Simulation summary

* Y$_{6}$GaAs$_{2}$, (10-10)-oriented slab, roughly 14 angstroms thick, using the ordered phase's crystallographic axes, outermost yttrium atoms replaced by scandium: HSE12s calculated energy gap 0.00 eV
* Nb$_{2}$V$_{3}$Fe (P6$_{3}$/mmc, hexagonal), (10-10) slab, 4.3 Å slab: r²SCAN+rVV10 calculated energy gap 0.00 eV
* Nb3CN2 (P-62m), (10-10) surface, 4.4 Å film: N12 calculated energy gap 0.00 eV
* Pd$_{5}$BiSe$_{2}$ (I4/mmm, tetragonal), 2D sheet, 2 ML: PBEsol+DMFT calculated energy gap 0.00 eV
* WMo$_{2}$Cr (P4/mmm, tetragonal), (110) slab, 4.3 Å slab: DFT-HSE06 calculated energy gap 0.00 eV
* Nb4VSn2 (R-3m): DFT-HSE06 calculated energy gap 0.00 eV
* RhTeBr (C2/m): DFT (LDA) calculated energy gap 0.46 eV
* CoNi$_{2}$Au$_{3}$Sn$_{6}$ (C2/m, monoclinic), (100) slab, 12.7 Å slab: DFT-r2SCAN calculated energy gap 0.00 eV
* Al$_{4}$N$_{3}$P (Pm, monoclinic): DFT-PBEsol calculated energy gap 0.47 eV
* GaAlNAs (Pmn2$_{1}$, orthorhombic), (100) slab, 13.9 Å slab: DFT-HSE06 calculated energy gap 1.28 eV
* Fe2Co2SiGe (Pmn21): DFT-HSE06 calculated energy gap 0.00 eV
* Ni$_{4}$Cu$_{3}$ (I4/mmm, tetragonal): DFT-r2SCAN calculated energy gap 0.00 eV